First-principles data

compound; system; theory; remark; (+1/-1) charge transition level above the VBM of Si0.75Ge0.25 [eV]; depth of the (+1/-1) level below the Si0.75Ge0.25 conduction band minimum [eV]; +1/-1 trap level above the valence band edge of amorphous SiO2 [eV]; EC − Et (+1/-1, a-SiO2) [eV]
interstitial hydrogen near the interface of SiO2 with Si0.75Ge0.25(001) pseudomorphically strained to Si; 6.8 Å into the Si0.75Ge0.25 from interface 2, bonded to 1 Ge + 1 Si at charge +1, bonded to 1 Si at charge -1; HSE06; "one site in one model; its depth differs with its charge; this method missed its lab check"; 0.47; 0.44; 4.89; 2.59